Calculations on Ni2Co3O8 [C2/m] with DFT-r2SCAN yield a formation enthalpy of -1.2 eV per atom.
Calculations on beta-InSe [P63/mmc] with r2SCAN+rVV10 yield a formation enthalpy of -0.7 eV per atom. In the lab, InSe (phase not stated) shows a formation enthalpy of -118 kJ/mol (powder, 298.15 K, uncertainty 13 kJ/mol, auxiliary data not documented, oxygen combustion calorimetry).
Calculations on Sc3Zr5N8 [R-3m] with DFT-r2SCAN yield a formation enthalpy of -2.1 eV per atom.
Calculations on Au(SeO3)Cl [P-1] with r2SCAN+rVV10 yield a formation enthalpy of -0.6 eV per atom.
Calculations on YSc3O6 [P21/m] with r2SCAN+rVV10 yield a formation enthalpy of -3.9 eV per atom.
With r2SCAN+rVV10, we obtain for MnTa2Te6 [C2/m] a formation enthalpy of -0.4 eV per atom.
With DFT-r2SCAN, we obtain for Sr2MnGe2OS6 [P-421m] a formation enthalpy of -1.5 eV per atom.
Calculations on Hf2Ni2Hg [Cmmm] with DFT-r2SCAN yield a formation enthalpy of -0.4 eV per atom.
With DFT-HSE06, we obtain for Cd2Ge2As3P [C2] a formation enthalpy of -0.1 eV per atom.
With r2SCANh, we obtain for Li16Tl15Zn16PtS32 [P1] a formation enthalpy of -0.9 eV per atom.
Calculations on ZrAu3 [Pmmn] with DFT-r2SCAN yield a formation enthalpy of -0.6 eV per atom.
Calculations on Hf3FeCo8 [R3m] with DFT-r2SCAN yield a formation enthalpy of -0.2 eV per atom.
Calculations on B6P [R-3m] with DFT-HSE06 yield a formation enthalpy of -0.3 eV per atom. Experimentally, it has a formation enthalpy of -129.7 kJ/mol (298 K, from white phosphorus; uncertainty up to 25 kcal/mol; assumed Debye temperature used, vapour equilibrium).
With r2SCAN+rVV10, we obtain for AgCrP2Se6 [C2/c] a formation enthalpy of -0.4 eV per atom.
With DFT-r2SCAN, we obtain for BaPd3Al2 [P6/mmm] a formation enthalpy of -0.8 eV per atom.
With r2SCAN+rVV10, we obtain for Y2Rh3Al [R-3m] a formation enthalpy of -0.9 eV per atom.
With r2SCAN+rVV10, we obtain for ZnInPSe [R3m] a formation enthalpy of -0.6 eV per atom.
With DFT-r2SCAN, we obtain for GdCoSi2 [Amm2] a formation enthalpy of -0.6 eV per atom.
Calculations on Li2V3Si3O10 [C2/c] with r2SCAN+U yield a formation enthalpy of -2.7 eV per atom.
With DFT-r2SCAN, we obtain for Ho2Rh3In [P-3m1] a formation enthalpy of -0.9 eV per atom.
Calculations on HfFe31Pd32 [I4/mmm] with DFT-r2SCAN yield a formation enthalpy of -0.1 eV per atom.
Calculations on Sr6YSc(BO3)6 [R-3] with DFT-r2SCAN yield a formation enthalpy of -3.2 eV per atom.
With DFT-r2SCAN, we obtain for Zr7N8 [P-1] a formation enthalpy of -1.9 eV per atom.
Calculations on Bi4MgO8 [P-1] with DFT-r2SCAN yield a formation enthalpy of -1.4 eV per atom.
With DFT-HSE06, we obtain for InAl2N3 [Cmc2_1] a formation enthalpy of -1.0 eV per atom.
Calculations on MgHg3S4 [P-43m] with DFT-HSE06 yield a formation enthalpy of -0.6 eV per atom.
With r2SCAN0, we obtain for YScO3 [Pnma] a formation enthalpy of -3.9 eV per atom.
Calculations on Nd4ZnTe3 [Pm-3m] with r2SCAN+rVV10 yield a formation enthalpy of -1.3 eV per atom.
Calculations on ZrTa2AlC2 [P63/mmc] with DFT-r2SCAN yield a formation enthalpy of -0.7 eV per atom.
Calculations on Rb2Pb2Se3 [I2_13] with r2SCAN+rVV10 yield a formation enthalpy of -0.9 eV per atom.
With r2SCANh, we obtain for LiCa7Si8Te8O48 [P1] a formation enthalpy of -2.2 eV per atom.
Calculations on Mo5GeB2 [I4/mcm] with DFT-r2SCAN yield a formation enthalpy of -0.3 eV per atom.